DFT results

amorphous form of InGaZnO$_{4}$, O atom (bonded to 2 In and 1 Ga at 1.81 to 2.29 Å), defect-free quenched configuration #3 by HSE06 on r²SCAN geometries (remark: such values missed their lab check; a learned potential made the glass) => ¹⁷O quadrupolar coupling constant C_Q 4.48 MHz
Si–Si bond oxidation by H$_{2}$O$_{2}$ in water (SiH(GeH$_{3}$)(SiH$_{3}$)-SiH$_{3}$ cluster model of SiGe), explicit solvation by 3 further H2O, 1 mol/L etchant, a pathway other than the lowest identified, oxidation proceeding in one step by ωB97M-V/C-PCM//B3LYP-D4 (remark: this method missed its lab check) => largest free energy barrier at 25 °C measured from the reactants or any preceding minimum 152.8 kJ mol⁻¹
polar orthorhombic Hf$_{0.5}$Zr$_{0.5}$O$_{2}$ (space group 29) with cation-site B at 12.5% and compensating O vacancies on 3.12% of the O sublattice, zero stress, single Hf$_{14}$Zr$_{14}$B$_{4}$O$_{62}$ SQS, homogeneous polarization switching via Pbcm, O ions crossing the cation planes by DFT-LDA (remark: not checked against measurements) => ferroelectric switching barrier 228.7 meV per formula unit, energy of the polarization-reversed state with respect to the starting state, for a fixed dopant arrangement -5.3 meV per formula unit, c-axis spontaneous polarization, half the polarization change on switching 79.7 μC cm⁻²
gallium mononitride, Na at the Ga position (NaGa), charge state -2, free-carrier scattering neglected, directionally averaged by r²SCAN + T-matrix and Boltzmann transport (remark: this method missed its lab check on dopants that give free carriers; the defect's scattering is probably a little low) => κ$_{ph}$ (T = 300 K, n$_{def}$ = 1 × 10¹⁷ cm⁻³) 240 W m⁻¹ K⁻¹, phonon heat conductivity for 1 × 10¹⁸ defects per cubic centimetre at 300 K 238 W m⁻¹ K⁻¹, lattice thermal conductivity κ$_{l}$ (300 K, 1e19 defects/cm³) 217 W m⁻¹ K⁻¹, κ$_{ph}$ (T = 300 K, N$_{def}$ = 1 × 10²⁰ cm⁻³) 133 W m⁻¹ K⁻¹, lattice thermal conductivity κ$_{L}$ (300 K, 1e21 defects/cm³) 45.2 W m⁻¹ K⁻¹